DFT results

According to PET-MAD-S 1.6 (machine-learned potential), Mg2SiGeP2As2 in C2, no. 5 has an energy of formation of -0.42 eV per atom.

At the r²SCAN-L level, La2Pd6Al in R-3m, no. 166 (remark: doubtful: it includes the strain energy of another functional's geometry) shows an energy of formation of -0.86 eV per atom.

According to HSE06 hybrid DFT, Sr4As2Te in Fd-3m, no. 227 has an energy of formation of -1.40 eV per atom.

At the r2SCAN meta-GGA level, Ag4Al3GaS8 in C2, no. 5 shows an energy of formation of -0.85 eV per atom.

According to r²SCAN+SOC, β-LiSn (remark: doubtful: it includes the strain energy of another functional's geometry) has an energy of formation of -0.33 eV per atom. Experiment gives LiSn (ζ) a formation enthalpy of -70.2 kJ/mol.

At the HSE06 hybrid DFT level, Sn4Hg2S3Te3 in Pm, no. 6 shows an energy of formation of -0.26 eV per atom.

At the r2SCAN meta-GGA level, LaPd4Sn2 in P4_2/mnm, no. 136 shows an energy of formation of -0.69 eV per atom.

According to DFT (PBEsol), Mg3Ag2Ga4Al2 in P-3m1, no. 164 has an energy of formation of -0.10 eV per atom.

At the HSE06 hybrid DFT level, CsBrCl2 in P6_3/mmc, no. 194 shows an energy of formation of -1.14 eV per atom.

According to DFT (PBEsol), Ba2SrAu3In9 in Fmm2, no. 42 has an energy of formation of -0.50 eV per atom.

According to r2SCAN meta-GGA, Ti3PdNi2 in P4/mmm, no. 123 has an energy of formation of -0.39 eV per atom.

According to PET-OMat-S (machine-learned potential), V2Cr2Al5 in Immm has an energy of formation of -0.08 eV per atom.

According to r2SCAN meta-GGA, Sr2CaMgCu4P4 in C2/m, no. 12 has an energy of formation of -0.84 eV per atom.

At the rVV10 level, a free-standing 2D crystal of In2Ga4Te5Se in Cm, no. 8 (1-layer) shows an energy of formation of -0.25 eV per atom.

At the DFT-LDA level, YRhBi2 in P4/nmm, no. 129 (remark: doubtful: it includes the strain energy of another functional's geometry) shows an energy of formation of -0.59 eV per atom.

According to MACE-MPA-0 (machine-learned potential), Ti5Nb5Mo2 in C2/m, no. 12 has an energy of formation of -0.02 eV per atom.

According to HSE06 hybrid DFT, CoPdCuSn in P3m1, no. 156 (remark: doubtful: it includes the strain energy of another functional's geometry) has an energy of formation of 0.33 eV per atom.

At the MACE-MPA-0 (machine-learned potential) level, In4TaNb3O16 in C2, no. 5 shows an energy of formation of -2.35 eV per atom.

At the PET-OMAD-S (machine-learned potential) level, ordered BaIn2.5Ga1.5 in P-4m2, no. 115 shows an energy of formation of -0.40 eV per atom.

According to MACE-MPA-0 (machine-learned potential), BaPt2Al2 in P4/nmm, no. 129 has an energy of formation of -0.90 eV per atom.

According to DFT-LDA, Rh3NiZn4 in P4/mmm, no. 123 has an energy of formation of -0.36 eV per atom.

At the optB88-vdW level, HfZr2STe5 in Cm, no. 8 (remark: doubtful: it includes the strain energy of another functional's geometry) shows an energy of formation of -1.05 eV per atom.

According to PET-OMat-S (machine-learned potential), Sc4C3 in I-43d has an energy of formation of -0.52 eV per atom.

According to rev-vdW-DF2, Sb2Te2Se in Cm, no. 8 has an energy of formation of -0.17 eV per atom.